Simulation summary

Task: estimate the r2SCAN+rVV10 result for ramsdellite titanium dioxide (No. 62).
Answer: density 3.98 g/cm³, energy above competing phases 63 meV/atom and cohesive energy 6.86 eV/atom
In experiments on TiO2 (Pnma), the density is 3.87 g/cm³ (TiO2-R (ramsdellite)). In experiments on TiO2 (rutile, P42/mnm), the cohesive energy is 458 kcal/mol.

Q: What does r²SCAN give for PtSe (No. 131)?
A: The density is 10.51 g/cm³, the energy above competing phases is 17 meV/atom and the cohesive energy is 4.48 eV/atom.

Task: estimate the r²SCAN result for KNdO<sub>2</sub> (No. 166).
Answer: density 5.04 g/cm³ and energy above competing phases -122 meV/atom
Experimentally, it has a density of 5.16 g/cm³ (α-NaFeO2 type, X-ray density).

Q: What does r²SCAN give for AgTi<sub>48</sub>S<sub>24</sub> (No. 6) (no spin)?
A: The density is 4.90 g/cm³, the cohesive energy is 5.24 eV/atom and the states at Fermi level is 0.652 per eV per atom.

Task: estimate the r2SCAN+U result for Ca<sub>3</sub>PdV<sub>4</sub>(PO<sub>4</sub>)<sub>8</sub> (No. 12).
Answer: density 3.50 g/cm³ and energy above competing phases 18 meV/atom

Q: What does r2SCAN+U give for Sr<sub>2</sub>La<sub>2</sub>CoFeO<sub>8</sub> (No. 6)?
A: The density is 6.18 g/cm³ and the energy above competing phases is 20 meV/atom.

Q: What does HSEsol give for RhZn<sub>8</sub>GaSi<sub>6</sub>Sb<sub>16</sub> (No. 82) (no spin)?
A: The density is 5.46 g/cm³.

Q: What does r2SCAN+U+rVV10 give for Cu<sub>8</sub>CoV<sub>7</sub>O<sub>32</sub> (No. 42)?
A: The density is 4.67 g/cm³ and the energy above competing phases is 164 meV/atom.

Task: estimate the r²SCAN result for NbPd<sub>6</sub>Al (No. 123).
Answer: density 10.52 g/cm³, energy above competing phases 60 meV/atom, cohesive energy 4.82 eV/atom and states at Fermi level 0.39 per eV per atom

Q: What does r²SCAN give for ScFe<sub>4</sub>Al<sub>8</sub> (No. 139)?
A: The density is 4.36 g/cm³, the energy above competing phases is -32 meV/atom, the cohesive energy is 4.33 eV/atom and the states at Fermi level is 0.45 per eV per atom.

Task: estimate the r²SCAN result for PdIr<sub>7</sub>N<sub>16</sub> (No. 1).
Answer: density 12.57 g/cm³, energy above competing phases 371 meV/atom, cohesive energy 5.08 eV/atom and states at Fermi level 0.14 per eV per atom

Task: estimate the r²SCAN result for Cs2Pd2Hg (R-3m).
Answer: density 5.25 g/cm³, energy above competing phases -43 meV/atom, cohesive energy 2.22 eV/atom and states at Fermi level 0.37 per eV per atom

Task: estimate the r²SCAN result for BaMg<sub>2</sub>O<sub>3</sub> (No. 36) (no spin).
Answer: density 4.31 g/cm³ and cohesive energy 5.14 eV/atom

Q: What does rev-vdW-DF2 give for CdI2-type tin diselenide?
A: The density is 5.83 g/cm³ and the energy above competing phases is -14 meV/atom.
When it is measured, the density is 6.01 g/cm³ (trigonal).

Q: What does r²SCAN give for CsBC2F8 (P21/m)?
A: The density is 2.95 g/cm³, the energy above competing phases is 310 meV/atom and the cohesive energy is 4.58 eV/atom.

Q: What does r²SCAN give for B2 PdCu (No. 221)?
A: The density is 10.67 g/cm³, the cohesive energy is 4.12 eV/atom and the states at Fermi level is 0.554 per eV per atom.

Q: What does LDA give for TaCr2 (P63/mmc)?
A: The density is 12.02 g/cm³, the energy above competing phases is 13 meV/atom and the states at Fermi level is 0.86 per eV per atom.
Experiment gives it a density of 11.2 g/cm³ (C14).

Task: estimate the HSE result for La24MnTi7O48 (Cm).
Answer: density 5.82 g/cm³ and energy above competing phases 66 meV/atom

Q: What does r²SCAN give for MnNiAl<sub>2</sub> (No. 123)?
A: The density is 5.48 g/cm³, the energy above competing phases is 9 meV/atom, the cohesive energy is 4.26 eV/atom and the states at Fermi level is 0.46 per eV per atom.

Task: estimate the r2SCAN+rVV10 result for Ni<sub>2</sub>Te<sub>4</sub>Br (No. 63).
Answer: density 6.65 g/cm³, energy above competing phases 66 meV/atom, cohesive energy 3.29 eV/atom and states at Fermi level 0.42 per eV per atom

Task: estimate the r²SCAN result for Cu2Au5In (I4/mmm).
Answer: density 15.37 g/cm³, energy above competing phases 49 meV/atom, cohesive energy 3.47 eV/atom and states at Fermi level 0.28 per eV per atom

Q: What does HSEsol give for In<sub>15</sub>BTe<sub>8</sub>S<sub>16</sub> (No. 8)?
A: The density is 4.52 g/cm³ and the energy above competing phases is 38 meV/atom.

Q: What does r²SCAN give for In<sub>24</sub>SnSi<sub>23</sub>O<sub>72</sub> (No. 149)?
A: The density is 4.79 g/cm³, the energy above competing phases is 90 meV/atom and the cohesive energy is 5.44 eV/atom.

Task: estimate the optB86b-vdW result for SbTeSe (C2/m).
Answer: density 6.04 g/cm³, energy above competing phases 66 meV/atom and states at Fermi level 0.24 per eV per atom